DFT results

[LDA] cubic Ti3NbH8 in Pm-3m (remark: doubtful: it includes the strain energy of another functional's geometry): formation energy referenced to the Fm-3m phases of TiH2 and NbH2 = 0.913 meV per atom